{"compound": "HgInO2", "space_group": "P63/mmc", "method": "GGA-PBEsol", "volume [Å³ per atom]": 16}